According to HSE06 hybrid DFT, MoNiAl2 in Fm-3m has a bulk modulus K of 170 GPa.
According to GGA-PBEsol, PbRbSbBr6 in P312 has a bulk modulus K of 10 GPa.
At the PET-OMAD-S (machine-learned potential) level, Al2GaB2As5 in Imm2 shows a bulk modulus K of 87 GPa.
According to GGA-PBEsol, ordered Mg0.75Hg0.25S0.75Te0.25 in Pmm2 has a bulk modulus K of 51 GPa.
At the GGA-PBEsol level, AuLiPd6Pt4 in I4/mmm shows a bulk modulus K of 200 GPa.
According to GGA-PBEsol, ordered Cs2CaMg0.5Zn0.5As2 in I-42m has a bulk modulus K of 22 GPa.
At the MACE-MPA-0 (machine-learned potential) level, AuK2BrCl3 in Amm2 shows a bulk modulus K of 12 GPa.
At the GGA-PBEsol level, YAcNa2Te4 in P2/m shows a bulk modulus K of 29 GPa.
At the GGA-PBEsol level, RuZnCaSi2 in I-4m2 shows a bulk modulus K of 115 GPa.
At the PET-MAD-S 1.6 (machine-learned potential) level, Mg8Te7O in P3m1 shows a bulk modulus K of 40 GPa.
At the AM05 level, magnesium germanium nitride (MgGeN2) in P3m1 shows a bulk modulus K of 137 GPa.
According to GGA-PBEsol, CdLi2SiS2Te2 in Fmm2 has a bulk modulus K of 34 GPa.
At the r2SCAN meta-GGA level, NbW3 in Immm shows a bulk modulus K of 281 GPa.
At the GGA-PBEsol level, Al3Pd3Ag in Imm2 shows a bulk modulus K of 138 GPa.
According to DFT-LDA, KRb2At3 in P-3m1 has a bulk modulus K of 14 GPa.
According to GGA-PBEsol, Mg2Pb3S3Se2 in R3m has a bulk modulus K of 62 GPa.